Calculated properties

Co<sub>8</sub>OsO<sub>32</sub>S<sub>7</sub> (P1) by r2SCAN+U (remark: the magnetic order is undecided) => magnetization M 0.12 μB per atom
thortveitite-type Lu<sub>2</sub>Si<sub>2</sub>O<sub>7</sub> by r2SCAN+rVV10 => magnetization M 0.00 μB per atom
Mn2WSi (Fm-3m) by r²SCAN => magnetization M 0.00 μB per atom
LiNa<sub>2</sub>Ge<sub>3</sub>S<sub>6</sub> (P-1) by HSE06 => magnetization M 0.00 μB per atom
Nb<sub>5</sub>Sn<sub>6</sub>Se<sub>16</sub> (C2) by r2SCAN+rVV10 => magnetization M 0.00 μB per atom
NbSi<sub>2</sub>N<sub>4</sub> (P6<sub>3</sub>/mmc) by r²SCAN => magnetization M 0.00 μB per atom
Ti<sub>16</sub>PbGe<sub>7</sub>O<sub>48</sub> (P222) by HSE06 => magnetization M 0.00 μB per atom
Ni<sub>6</sub>La<sub>2</sub>BaB<sub>6</sub>C<sub>3</sub> (I4/mmm) by r²SCAN => magnetization M 0.00 μB per atom
Ti3AlSnB3 (P-6m2) by PBEsol => magnetization M 0.00 μB per atom
Al<sub>3</sub>MnAs<sub>4</sub> (P-43m) by r²SCAN => magnetization M 0.50 μB per atom
Sc<sub>3</sub>KO<sub>5</sub> (Cmcm) by r2SCAN+rVV10 => magnetization M 0.00 μB per atom
ordered Hf<sub>0.8</sub>Ti<sub>0.2</sub>N (I4/m) by r²SCAN => magnetization M 0.04 μB per atom